At the r2SCAN+rVV10 level, the (011) surface of HfAsTe [Immm] shows a work function of 5.0 eV.